First-principles data

## Fe2PtCu8 (C2/m)
GGA-PBEsol results
formation energy: 0.04 eV/atom

## GaLi2MnSe4 (P2/m, No. 10), FM ordering
N12 results
remark: doubtful: it includes the strain energy of another functional's geometry
formation energy: -0.63 eV/atom

## BrHOSr (P63mc, No. 186)
DFT-LDA results
remark: doubtful: it includes the strain energy of another functional's geometry
formation energy: -2.28 eV/atom

## In2La2MgZn (Cmme, No. 67)
HSE results
remark: doubtful: it includes the strain energy of another functional's geometry
formation energy: -0.43 eV/atom

## Mo2NbSe2Te4 (P3m1, No. 156)
rVV10 results
formation energy: -0.37 eV/atom

## CoRhZr2 (R-3m, No. 166)
r²SCAN results
formation energy: -0.55 eV/atom

## Ca5LiSnZn5 (Imm2, No. 44)
GAM results
remark: doubtful: it includes the strain energy of another functional's geometry
formation energy: -0.07 eV/atom

## Sn2PtS6 (P-3m1)
r2SCAN+rVV10 results
formation energy: -0.55 eV/atom

## AsBIn6P2Sb4 (Cm, No. 8)
GGA-PBEsol results
formation energy: 0.05 eV/atom

## GaInLi2Se2Te2 (C2, No. 5)
rVV10 results
remark: doubtful: it includes the strain energy of another functional's geometry
formation energy: -0.72 eV/atom

## Al5As3Ga3Sb5 (R3m, No. 160)
vdW-DF2 results
formation energy: -0.35 eV/atom

## CoHfPd (I4mm, No. 107)
RPA@PBEsol results
remark: doubtful: it includes the strain energy of another functional's geometry
formation energy: -0.41 eV/atom

## CaGePt2Si (P4/nmm, No. 129)
MACE-MPA-0 (machine-learned potential) results
formation energy: -0.89 eV/atom

## In3Ga2As2Sb3 (C2)
DFT-LDA results
remark: doubtful: it includes the strain energy of another functional's geometry
formation energy: -0.15 eV/atom

## Au2Ge2ScY (P3m1, No. 156)
HSE results
remark: doubtful: it includes the strain energy of another functional's geometry
formation energy: -0.86 eV/atom

## CoGdGe3 (I4mm, No. 107)
PET-OMat-S (machine-learned potential) results
formation energy: -0.55 eV/atom

## FeRhSn2Sr2 (P-4m2, No. 115)
r²SCAN results
remark: not the ground state; doubtful: it includes the strain energy of another functional's geometry
formation energy: -0.42 eV/atom

## Bi2Ga4SSe (I-4m2, No. 119)
GGA-PBEsol results
formation energy: -0.17 eV/atom

## LuTiZr6 (P-6m2)
SCAN+rVV10 results
remark: doubtful: it includes the strain energy of another functional's geometry
formation energy: 0.03 eV/atom

## CsO3RbSn2 (R-3m, No. 166)
GGA-PBEsol results
formation energy: -1.47 eV/atom

## HfV2CrC4 (R3m)
GGA-PBEsol results
formation energy: -0.43 eV/atom

## CoCs2O6Rb (Fm-3m, No. 225)
DFT-LDA results
remark: doubtful: the run may have ended in a false, metastable or unconverged electronic or spin state
formation energy: -1.01 eV/atom

## KNb2O6Sc (I-42m, No. 121)
DFT-LDA results
remark: doubtful: it includes the strain energy of another functional's geometry
formation energy: -2.86 eV/atom

## AuCuF2Pb2S2 (P-4m2, No. 115)
HSE results
remark: doubtful: it includes the strain energy of another functional's geometry
formation energy: -1.01 eV/atom